Task: estimate the BEEF-vdW result for cubic UNi4Al (F-43m) (+3% biaxial strain parallel to (001)).
Answer: E_strained − E_unstrained 13.66 meV atom⁻¹ and average in-plane stress (σ_xx + σ_yy)/2 (tensile > 0) 5.115 GPa

Task: estimate the r²SCAN+D3(BJ)-ATM result for Ti8AgPdZn2 (I4/mmm) (+1% uniaxial strain along [001]).
Answer: volume 16.1 Å³ per atom

Q: What does DFT-PBEsol give for tetragonal Y2Co4Si3P (P4mm)?
A: The magnetic moment per atom is 0.07 Bohr magnetons per atom.

Q: What does MACE-MPA-0 (machine-learned potential) give for monoclinic Lu2TaNbN4O2 (Pm)?
A: The G_H is 54.48 GPa, the E_VRH is 145.8 GPa, the Poisson's ratio (Voigt–Reuss–Hill average) is 0.338, the longitudinal wave velocity of the polycrystalline aggregate is 4.927 km s⁻¹, the transverse elastic wave velocity in the polycrystal is 2.437 km s⁻¹ and the Debye temperature Θ_D from the average sound velocity is 347.4 K.

Task: estimate the TPSS result for CrMnPt6 (P4/mmm).
Answer: magnetic moment per atom 0.87 Bohr magnetons per atom

Task: estimate the RPA@r²SCAN result for Au2Cu3 (C2/m).
Answer: ΔH_f -0.07 eV per atom

Q: What does PBEsol+D3 give for trigonal Ga5AlP4Sb2 (P3m1)?
A: The calculated energy band gap is 0.00 eV.

Q: What does DFT-r2SCAN give for cubic YGaO3 (Pm-3m)?
A: The CBM effective mass is 0.51 m_0.

Task: estimate the DFT-HSE06 result for tetragonal BeCu2I4 (I-42m).
Answer: single-crystal elastic constant C33 35.32 GPa, single-crystal elastic constant C44 18.38 GPa, Poisson's ratio (Voigt–Reuss–Hill average) 0.262, longitudinal wave velocity of the polycrystalline aggregate 2.778 km s⁻¹, transverse elastic wave velocity in the polycrystal 1.578 km s⁻¹ and Debye temperature Θ_D from the average sound velocity 167.1 K

Q: What does MACE-MPA-0 (machine-learned potential) give for monoclinic Pd6Au5Ag (P2/m)?
A: The G_H is 37.90 GPa, the E_VRH is 103.8 GPa, the Poisson's ratio (Voigt–Reuss–Hill average) is 0.370, the longitudinal wave velocity of the polycrystalline aggregate is 3.583 km s⁻¹, the transverse elastic wave velocity in the polycrystal is 1.628 km s⁻¹ and the Debye temperature Θ_D from the average sound velocity is 213.5 K.

Q: What does DFT-PBEsol give for TiVN2 (R-3m)?
A: The DOS near E_F (about ±0.2 eV) is 0.566 states/eV per atom.

Q: What does DFT-r2SCAN give for orthorhombic Ni5In2 (Cccm) (+3% biaxial strain parallel to (001))?
A: The lattice parameter a is 6.466 Å, the cell length b is 11.52 Å, the cell length c is 5.162 Å, the D_calc is 9.039 g/cm^3, the ⟨d_NN⟩ is 2.496 Å and the shortest In–X distance (X in the first shell) is 2.625 Å.

Q: What does MACE-MPA-0 (machine-learned potential) give for hexagonal Nb2Cu3Ni (P63/mmc)?
A: The G_H is 64.68 GPa, the E_VRH is 172.5 GPa, the single-crystal elastic constant C11 is 260.7 GPa, the single-crystal elastic constant C12 is 140.1 GPa, the single-crystal elastic constant C13 is 122.4 GPa and the single-crystal elastic constant C33 is 259.3 GPa.

In experiments on Sc2Si2O7 (thortveitite, C2/m), the refractive index is 1.809 (single crystal, at 589 nm, greatest principal value).
Q: What does HSE06+BSE give for monoclinic scandium disilicate (Sc2Si2O7) (P21/c)?
A: The E_B of the lowest-lying direct exciton is 1.430 eV, the excitation energy of the lowest-lying bright excitonic state is 5.400 eV and the refractive index at 589 nm including excitonic effects is 1.838.

Q: What does DFT (LDA) give for hexagonal GaBN2 (P-6m2) (external pressure of 1 GPa) (remark: doubtful: it relaxed to a cell whose proportions differ from the given one's by over 8%)?
A: The calculated energy band gap is 1.07 eV.

Q: What does r²SCAN-L give for tetragonal CaAg6Sn2 (P4/mmm)?
A: The ΔH_f is -0.12 eV per atom.